First-principles data

Task: estimate the r²SCAN result for TaRh2Pt(2 2 1) (space group P4/mmm, No. 123).
Answer: E_vac − EF 4.6 eV

Task: estimate the r²SCAN result for the (211) surface of Ti2FeCo (space group Fm-3m).
Answer: E_vac − EF 3.7 eV

Task: estimate the r²SCAN result for Ti3NbTc4(1 0 5) (space group I4/mmm, No. 139).
Answer: E_vac − EF 3.9 eV

Task: estimate the r²SCAN result for Pt2B(1 1 0) (space group Pnnm, No. 58).
Answer: E_vac − EF 5.0 eV

Task: estimate the r²SCAN result for TiBeGa(10-14) (space group P63/mmc, No. 194).
Answer: E_vac − EF 4.3 eV

Q: What does r²SCAN give for Co5Rh6Si(1 1 1) (space group P4/mmm, No. 123)?
A: The E_vac − EF is 4.5 eV.

Task: estimate the r²SCAN result for Hf3Os2Sn2(0 0 1) (space group I4/mmm, No. 139).
Answer: E_vac − EF 5.0 eV

Q: What does LDA give for cubic NiP2(1 0 0) (no spin)?
A: The E_vac − EF is 5.0 eV.

Q: What does r²SCAN give for the (10-10) surface of ZrReSi (space group P-62m)?
A: The E_vac − EF is 4.0 eV.

Task: estimate the PBEsol result for La2Au(1 1 2) (space group Pnma, No. 62).
Answer: E_vac − EF 3.1 eV

Task: estimate the r²SCAN result for TiV5W3Ag(0 0 1) (space group Cmme, No. 67).
Answer: E_vac − EF 3.9 eV

Q: What does LDA give for Pt4Si(1 1 0) (space group Cmmm, No. 65)?
A: The E_vac − EF is 5.4 eV.

Task: estimate the PBEsol result for PdPtInPb(1 5 1) (space group Cmcm, No. 63).
Answer: E_vac − EF 4.4 eV

Q: What does r²SCAN give for Nb5N6(10-12) (space group P63/mcm, No. 193)?
A: The E_vac − EF is 3.4 eV.

Q: What does r²SCAN give for Ta3PbC2S2(0001) (space group P63/mmc, No. 194)?
A: The E_vac − EF is 3.5 eV.

Q: What does r²SCAN give for RuIr2Sn7(2 1 1) (space group I4/mmm, No. 139)?
A: The E_vac − EF is 4.3 eV.